Simulation summary

## gas-phase protolysis Hf(N(CH3)2)3Cp + HCOOH → Hf(N(CH3)2)3(HCOO) + CpH
transition-state theory with Eckart tunneling on ωB97M-V//ωB97X-D3(BJ) results
remark: this method missed its lab check on rates; part of the path wasn't followed, so the barrier may be higher
log10 of the rate constant in cm³ molecule⁻¹ s⁻¹ (100 °C, high-pressure limit): -22.6
log10 of the rate constant in cm³ molecule⁻¹ s⁻¹ (200 °C, high-pressure limit): -21.2
log10 of the rate constant in cm³ molecule⁻¹ s⁻¹ (300 °C, high-pressure limit): -20.2
log10 of the rate constant in cm³ molecule⁻¹ s⁻¹ (400 °C, high-pressure limit): -19.4

## TiSi2 [Cmcm, #63], vacancy-mediated Sc diffusion, replacing titanium, paired with a titanium vacancy, axes a < c < b, rich limits from the pure elements or spontaneous vacancy formation, competing compounds not considered
PBEsol on r2SCAN geometries results
remark: the same calculation in r2SCAN missed its lab check; an upper bound; diffusion in real samples may be far faster
activation energy of diffusion with equilibrium vacancies (Ti-rich): 7.96 eV
activation energy of diffusion with equilibrium vacancies (Si-rich): 5.95 eV

## amorphous indium gallium oxide with an atomic In:Ga ratio of 1:1, mean spectrum of 8 random O atoms, quenched, defect-free, sample ID 7, 1 eV broadening applied, energy calibrant: measured ZnO peak
LAK with a full core hole on r2SCAN geometries results
remark: not checked against measurements; a learned potential made the glass
peak cross-section of the O K-edge absorption (1st of 2 peaks): 0.98 Mb
peak cross-section of the O K-edge absorption (2nd of 2 peaks): 0.75 Mb

## amorphous Ga-Zn oxide (Ga:Zn = 1:1), O atom (bonded to 2 Ga; to 2 Ga and 1 Zn without the defect; 1.58 Å from the defect) at interstitial H (charge -1; as a hydroxyl; nearest metals Zn at 2.2 Å, Ga at 2.5 Å, Zn at 2.5 Å, Zn at 2.7 Å and Ga at 3.0 Å)
DFT-r2SCAN results
remark: such values missed their lab check; a learned potential made the glass; metals trap two of the electrons
quadrupole coupling C_Q of ¹⁷O: -5.20 MHz
field-gradient asymmetry η: 0.83

## SiHI2 on CoSi2(111), Si-terminated, precovered with iPr-dad (0.7 nm⁻²), 1.49 nm² cell, iPr-dad: 1,4-diisopropyl-1,4-diazabutadiene
rev-vdW-DF2 results
remark: this method missed its lab check on clean surfaces
formation energy (against HI(g), SiH4(g) and H2(g)): -2.97 eV

## unmodified rhodium (111), ordered monolayer of the thiol C6H6S (R-SH → RS* + ½ H2, R = phenyl), grafting density 3.22 molecules/nm², 1 per simulation cell
BEEF-vdW on rev-vdW-DF2 geometries results
remark: not checked against measurements
reaction energy per molecule (from the uncoated surface and the gas, negative if favourable): -1.38 eV
work function of the uncoated surface: 5.37 eV

## initially bare Ir(111), after adsorbing 15.7 H per nm², reaction H(g) → H(surface), 0.76 nm² cell
r2SCAN+rVV10 results
remark: this method missed its lab check
mean reaction energy (from zero up to this coverage): -2.90 eV

## β-Ga2O3, Li–Zn defect pair (Li_i–Zn_Ga), charge +2, spin 1, on the Ga site with 4 O at a mean 1.84 Å, about Cs symmetry
r2SCAN on HSE06 geometries results
net spin on all the Ga atoms: -0.04 electrons
net spin on all the Li atoms: 0.00 electrons
net spin on all the O atoms: 2.04 electrons
net spin on all the Zn atoms: 0.00 electrons

## oxygen-vacancy–nitrogen complex near the interface of m-HfO2(001) grown on a-SiO2, depth in a-SiO2 = 0.6 Å, relative to interface 1
DFT-HSE06 results
remark: one site in one model; a metastable level; the defect moves or rebonds away from this site; includes a wider rearrangement of the stack; this method missed its lab check
transition level above valence band of monoclinic HfO2 (+1/0): 3.30 eV

## reaction of the F⁻ anion with SiF3–NHCH3 (model compound for SiCN) that cleaves the Si–N linkage in water, with 3 extra explicit water molecules and 1 M etchant, via an associative route
r2SCAN-D4/SMD//B3LYP-D4 results
remark: this method missed its lab check; no saddle was found, so a constrained structure stands in for it
Gibbs energy of the first transition state relative to the separated reactants (Si-F forms, 25 °C): 23.5 kJ/mol

## reaction intermediate of Si-N bond cleavage by H3PO4 in water for Si(OH)3-NHSiH3, a molecular cluster model of silicon nitride, 2 further explicit waters, etchant at 1 mol/L, associative path; at this point: adduct
B3LYP-D4/C-PCM results
Si-N distance (bond to the leaving group): 1.987 Å

## Si2N2O [Cmc21, #36], N-site C (C_N), M_tot = 0 μ_B at q = +1, M_tot = 1 μ_B at q = 0
DD-r2SCAN results
transition level above valence band (+1/0): 0.70 eV
transition level below conduction band (+1/0): 7.34 eV